Calculated properties

Calculations on A15 Nb3Ge (space group Pm-3n, No. 223) (-1% biaxial strain parallel to (111)) with PET-MAD-S 1.6 (machine-learned potential) yield a total energy per atom referenced to zero strain of 2.452 meV atom⁻¹ and a mean biaxial stress (tension positive) of -2.293 GPa. With PET-OMAD-S (machine-learned potential), we obtain for Cd7STe6 (space group R3m, No. 160) (under biaxial strain of +1% in the (0001) plane, other dimensions fixed) a total energy per atom referenced to zero strain of 1.823 meV atom⁻¹ and a mean biaxial stress (tension positive) of 0.886 GPa. With SevenNet-l3i5 (machine-learned potential), we obtain for Mg3HgZnS5 (space group R3m, No. 160) (+1% biaxial strain parallel to (11-20)) a total energy per atom referenced to zero strain of 1.286 meV atom⁻¹ and a mean biaxial stress (tension positive) of 0.887 GPa. With PET-OMat-S (machine-learned potential), we obtain for CaTiIrAl (space group P4/nmm, No. 129) (under biaxial strain of -1.5% in the (110) plane, other dimensions fixed) a total energy per atom referenced to zero strain of 5.843 meV atom⁻¹ and a mean biaxial stress (tension positive) of -3.701 GPa. Calculations on NiCu6Zn (space group P4/mmm) (+1.5% biaxial strain in the (001) plane, other dimensions held) with SevenNet-0 (machine-learned potential) yield a total energy per atom referenced to zero strain of 4.447 meV atom⁻¹ and a mean biaxial stress (tension positive) of 3.781 GPa. Calculations on Hf2TiSiO8 (space group Cmm2, No. 35) (under biaxial strain of -3% in the (001) plane, other dimensions fixed) with SevenNet-0 (machine-learned potential) yield a total energy per atom referenced to zero strain of 30.15 meV atom⁻¹ and a mean biaxial stress (tension positive) of -15.82 GPa. Calculations on WPd8 (space group I4/mmm) (+1.2% shear strain between [100] and [001]) with GFN1-xTB (tight binding) yield a total energy per atom referenced to zero strain of 0.409 meV atom⁻¹ and a shearing stress (τ) of 0.689 GPa. Calculations on Zr4Pt4SnGeSi2 (space group Pm) (+1.2% uniaxial strain along [001]) with PET-OMAD-S (machine-learned potential) yield a total energy per atom referenced to zero strain of 1.437 meV atom⁻¹ and a σ_uniaxial (tensile > 0) of 1.955 GPa. Calculations on MnFe3 (space group Pmma) (+4.5% uniaxial strain along [100], other dimensions held) with MEAM (force field) yield a total energy per atom referenced to zero strain of 18.94 meV atom⁻¹ and a σ_uniaxial (tensile > 0) of 10.81 GPa. With LDA, we obtain for CuAl2-type AgIn2 (ε = +1.5% along [001], all other strain components zero) (remark: doubtful: the k-mesh, or the interpolation on it, may be too coarse) a total energy per atom referenced to zero strain of 1.230 meV atom⁻¹ and a σ_uniaxial (tensile > 0) of 1.481 GPa. With PET-OMat-S (machine-learned potential), we obtain for In3Sb2As (space group I4/mmm, No. 139) (under uniaxial strain of -0.8% in the [110] direction) a total energy per atom referenced to zero strain of 0.546 meV atom⁻¹ and a σ_uniaxial (tensile > 0) of -0.805 GPa. Calculations on zinc-blende BeS (space group F-43m) (+1.5% biaxial strain in the (111) plane, other dimensions held) with WC yield a total energy per atom referenced to zero strain of 4.377 meV atom⁻¹, a mean biaxial stress (tension positive) of 3.495 GPa and a harmonic mean of the directional hole effective masses of 0.482 m_e. With WC, we obtain for LuAu2 (space group P6/mmm) (+2.4% uniaxial strain along [0001]) (remark: doubtful) a total energy per atom referenced to zero strain of 3.955 meV atom⁻¹. With r2SCAN+D3(BJ), we obtain for C4H10Cl2N10Zn (space group C2/c, No. 15) (+3.6% biaxial strain parallel to (001)) a total energy per atom referenced to zero strain of 1.881 meV atom⁻¹ and a mean biaxial stress (tension positive) of 0.638 GPa. With PET-OMAD-S (machine-learned potential), we obtain for Cr3WB4 (space group Pc, No. 7) (+2.4% biaxial strain parallel to (001)) a total energy per atom referenced to zero strain of 16.99 meV atom⁻¹ and a mean biaxial stress (tension positive) of 12.44 GPa. Calculations on Al3B4P5As2 (space group Imm2, No. 44) (-1.5% biaxial strain parallel to (010)) with r²SCAN yield a total energy per atom referenced to zero strain of 6.051 meV atom⁻¹ and a mean biaxial stress (tension positive) of -4.198 GPa. With r²SCAN, we obtain for TaAs (space group I4_1md, No. 109) (under uniaxial strain of -1% in the [100] direction) a total energy per atom referenced to zero strain of 1.047 meV atom⁻¹ and a σ_uniaxial (tensile > 0) of -1.901 GPa. Calculations on TaNb6 (space group I4/mmm, No. 139) (+0.8% biaxial strain parallel to (001)) with HSE06 yield a total energy per atom referenced to zero strain of 1.429 meV atom⁻¹ and a mean biaxial stress (tension positive) of 1.610 GPa. Calculations on Ca2GeS4 (space group P21/m) (+2.4% uniaxial strain along [001], other dimensions held) with r²SCAN yield a total energy per atom referenced to zero strain of 3.057 meV atom⁻¹ and a σ_uniaxial (tensile > 0) of 1.909 GPa. Calculations on willemite-II Si3N4 (space group I-43d) (+1.5% biaxial strain in the (001) plane, other dimensions held) with r²SCAN yield a total energy per atom referenced to zero strain of 7.486 meV atom⁻¹ and a mean biaxial stress (tension positive) of 8.744 GPa. Calculations on Sc4RuCo (space group P4/mmm, No. 123) (+0.5% biaxial strain parallel to (001)) with SevenNet-0 (machine-learned potential) yield a total energy per atom referenced to zero strain of 0.334 meV atom⁻¹ and a mean biaxial stress (tension positive) of 0.550 GPa. With PET-OMAD-S (machine-learned potential), we obtain for Ge3Si2C (space group P3m1, No. 156) (under biaxial strain of +2% in the (10-10) plane, other dimensions fixed) a total energy per atom referenced to zero strain of 9.890 meV atom⁻¹ and a mean biaxial stress (tension positive) of 4.184 GPa. With r²SCAN, we obtain for Rb2CoF4 (space group I4/mmm, No. 139) (under uniaxial strain of +1% in the [110] direction) (remark: doubtful) a total energy per atom referenced to zero strain of 0.320 meV atom⁻¹. With r²SCAN, we obtain for Ag2ZnSnSTe3 (space group Cm, No. 8) (-2% biaxial strain parallel to (001)) a total energy per atom referenced to zero strain of 3.740 meV atom⁻¹ and a mean biaxial stress (tension positive) of -1.014 GPa. With SevenNet-l3i5 (machine-learned potential), we obtain for MnGaGe (space group P4/nmm, No. 129) (+2% biaxial strain parallel to (001)) a total energy per atom referenced to zero strain of 5.065 meV atom⁻¹ and a mean biaxial stress (tension positive) of 2.517 GPa. Calculations on NbNi2 (space group P6_3/mmc, No. 194) (-1% biaxial strain parallel to (0001)) with CHGNet 0.3.0 (machine-learned potential) yield a total energy per atom referenced to zero strain of 1.392 meV atom⁻¹ and a mean biaxial stress (tension positive) of -1.576 GPa. Calculations on Ga3In4As4Sb3 (space group R3m) (-2% biaxial strain in the (0001) plane) with SOGGA11 yield a total energy per atom referenced to zero strain of 8.173 meV atom⁻¹ and a mean biaxial stress (tension positive) of -2.170 GPa. With r²SCAN, we obtain for Sc2Te3 (space group Fddd, No. 70) (applied [100]–[001] shear of +3.6%) a total energy per atom referenced to zero strain of 3.593 meV atom⁻¹ and a shearing stress (τ) of 1.052 GPa. Calculations on Sc2GeO5 (space group C2/c) (-2% uniaxial strain along [010]) with GGA-PBEsol yield a total energy per atom referenced to zero strain of 2.826 meV atom⁻¹ and a σ_uniaxial (tensile > 0) of -3.569 GPa. With GGA-PBEsol, we obtain for Y2Au3Si (space group Pmm2, No. 25) (+1.5% biaxial strain parallel to (100)) (remark: doubtful) a total energy per atom referenced to zero strain of 7.366 meV atom⁻¹. Calculations on CaV2O6 (space group C2/m, No. 12) (under biaxial strain of +2.4% in the (001) plane, other dimensions fixed) with GGA-PBEsol yield a total energy per atom referenced to zero strain of 4.612 meV atom⁻¹ and a mean biaxial stress (tension positive) of 2.498 GPa. Calculations on TbMnSb2 (space group P4/nmm, No. 129) (+1.2% biaxial strain parallel to (001)) with r²SCAN (remark: doubtful: the cells may be in different spin or electronic states, so their differences needn't come from the stated change) yield a total energy per atom referenced to zero strain of -35.46 meV atom⁻¹.